Simulation summary

InAlN2 (P3m1), (11-20) plane strained biaxially by +1%
functional: PET-OMat-S (machine-learned potential)
average volume per atom: 13 Å³ per atom

magnesium germanium arsenide (P3m1)
functional: PBEsol+D3
average volume per atom: 24 Å³ per atom